Calculated properties

Ti₆RhAu (Pm3̄) / r2SCAN meta-GGA / D(E_F) 0.81 per eV per atom
MnPd₄ (I4/m) / r2SCAN meta-GGA / D(E_F) 0.97 per eV per atom
Nb₂W₄Si₅ (Ibam) / r2SCAN meta-GGA / D(E_F) 0.56 per eV per atom
Ag₂Zn (P6̄2m) / r2SCAN meta-GGA / D(E_F) 0.26 per eV per atom
Sc2SiSe (R-3m) / r2SCAN meta-GGA / D(E_F) 0.17 per eV per atom
Sr₂Au₂Sn₃ (Cmcm) / r2SCAN meta-GGA / D(E_F) 0.34 per eV per atom
Cr3Si-type Zr₃Hg / r2SCAN meta-GGA / D(E_F) 0.73 per eV per atom
Mg₃Pt₄Si₂ (C2/m) / r2SCAN meta-GGA / D(E_F) 0.26 per eV per atom
LaScAl (P4/nmm) / r2SCAN meta-GGA / D(E_F) 0.74 per eV per atom
MgCu₄Au (F4̄3m) / r2SCAN meta-GGA / D(E_F) 0.32 per eV per atom
TiRh (Cmcm) / r2SCAN meta-GGA / D(E_F) 0.49 per eV per atom
VPt9In2 (P4/mmm) / r2SCAN meta-GGA / D(E_F) 0.66 per eV per atom
SrCa3Au2 (Pmc21) / r2SCAN meta-GGA / D(E_F) 0.73 per eV per atom
Ca₆Au₅As (Immm) / r2SCAN meta-GGA / D(E_F) 0.41 per eV per atom
Rh₄Pd₂Sn₂B (I4/mmm) / r2SCAN meta-GGA / D(E_F) 0.73 per eV per atom
ScFe₄Al (F4̄3m) / r2SCAN meta-GGA / D(E_F) 1.08 per eV per atom
Fe₄Rh (I4/mmm) / r2SCAN meta-GGA / D(E_F) 0.39 per eV per atom
HfTiRh2 (Fm-3m) / r2SCAN meta-GGA / D(E_F) 1.14 per eV per atom
La₄YSe₇ (Cm) / r²SCAN+rVV10 / D(E_F) 0.15 per eV per atom
Hf₄In₂CN (P3̄m1) / r2SCAN meta-GGA / D(E_F) 0.39 per eV per atom
CrRu₂Ir (P4/mmm) / r2SCAN meta-GGA / D(E_F) 1.18 per eV per atom
Y2MgAu4Al3 (P-4m2) / r2SCAN meta-GGA / D(E_F) 0.49 per eV per atom
ordered Hf₀.₂₅Zr₀.₇₅Si (Pm) / r2SCAN meta-GGA / D(E_F) 0.21 per eV per atom
Cu8AgAl4 (Pmm2) / r2SCAN meta-GGA / D(E_F) 0.24 per eV per atom
Zr₉Al₄O₃ (P6₃/mmc) / r2SCAN meta-GGA / D(E_F) 0.70 per eV per atom
Ca₁₃Ir₂ (P1̄) / r2SCAN meta-GGA / D(E_F) 0.77 per eV per atom
WFe₂ Laves phase / r2SCAN meta-GGA / D(E_F) 0.66 per eV per atom
Mn₂Pd₃Ag (P4/mmm) / r2SCAN meta-GGA / D(E_F) 0.25 per eV per atom
Ba₆In₂P (P2₁/c) / r2SCAN meta-GGA / D(E_F) 0.34 per eV per atom
Sr₃O₂F (Cmcm) / r2SCAN meta-GGA / D(E_F) 0.13 per eV per atom
V₁₇Mn₃Si₁₂ (Amm2) / r2SCAN meta-GGA / D(E_F) 0.55 per eV per atom
Mn3Co4Ga (I4/mmm) / r2SCAN meta-GGA / D(E_F) 0.62 per eV per atom